Simulation summary

Q: What does DFT (r2SCAN) give for niobium in Im-3m, #229 ((112)[11-1] shear loading, all other σij = 0)?
A: The shear modulus (at small strain) is 24.2 GPa.

Q: What does DFT (r2SCAN) give for Ru2Al3 in I4/mmm, #139 (Os2Al3 structure, sheared on the (010) plane in the [100] direction, all other stresses zero)?
A: The shear modulus (at small strain) is 138 GPa.

Q: What does DFT (r2SCAN) give for niobium nitride in Fm-3m, #225 ((111)[1-10] shear loading, all other σij = 0) (remark: in r2SCAN the structure is unstable, or nearly so, even before it's strained)?
A: The shear modulus (at small strain) is 134 GPa.

Q: What does DFT (r2SCAN) give for zirconia in Pca21, #29 (polar orthorhombic, axes b < c < a, shear on the (110) plane along [001], other stress components relaxed)?
A: The shear modulus (at small strain) is 85 GPa.